Computed values

zinc-blende ZnSe, (001) in-plane biaxial strain of -1.5% by DFT (PBE) (remark: doubtful) -> orientationally averaged electronic relative permittivity εr,∞ 7.382, mean long-wavelength refractive index 2.717; vs experimental value: unstrained ZnSe (F-43m): electronic permittivity 5.7, refractive index 2.4 (mean value)
CrCoNi2B4 (Pm), -0.75% biaxial strain in the (001) plane by DFT (PBE) -> average DOS within approximately ±0.2 eV of the Fermi level 0.539 states/eV per atom, strain energy per atom 1.181 meV per atom, mean in-plane stress σ∥ (positive = tensile) -2.808 GPa
ordered In0.25Ga0.75Se (Cm), +1.6% equibiaxial strain in (100), other strain components zero by optB88-vdW -> harmonic mean of the directional hole effective masses 0.146 m₀
In4BP3Sb2 (R3m) by PET-OMat-S (machine-learned potential) -> E_f 0.20 eV atom⁻¹
antifluorite Li2Te by GW (G₀W₀@PBEsol) -> calculated electronic band gap 3.56 eV
Al2 Ga1 In1 N4 (P3m1) by DFT (PBEsol) -> mean atomic volume 11.9 Å³/atom
Os2 Rb1 S6 (Fd-3m) by PET-OMat-S (machine-learned potential) -> Voigt–Reuss–Hill shear modulus 29.44 GPa, VRH Young's modulus 75.38 GPa, C11 94.62 GPa, C12 38.35 GPa, C44 30.35 GPa, Hill-averaged Poisson ratio 0.280
ordered Cd0.5Zn0.5Te (R3m), (0001) in-plane biaxial strain of -1% by bond-order (force field) (remark: without LO-TO splitting) -> highest-frequency Γ mode without LO–TO splitting 228 cm-1
Al1 Mo2 Ru1 (Fm-3m) by DFT-LDA -> mean atomic volume 14.4 Å³/atom
Al1 Ga2 In1 Sb4 (Pm) by PET-OMAD-S (machine-learned potential) -> Debye temperature (elastic) 228.9 K
KMnP (P4/nmm), +3% biaxial strain in the (001) plane, other dimensions held by PET-OMat-S (machine-learned potential) (remark: not the ground state) -> strain energy per atom 5.731 meV per atom, mean in-plane stress σ∥ (positive = tensile) 1.127 GPa
wurtzite AlN (P63mc), -1.6% uniaxial strain along [11-20] by HSE06@PBE -> calculated electronic band gap 5.66 eV; vs experimental value: unstrained AlN (wurtzite, P63mc): band gap 6.2 eV (298 K)